First-principles data

L12 CuPd3(311) surface, 11.5 Å thick film
functional: MEAM (force field)
surface energy: 1.62 J/m²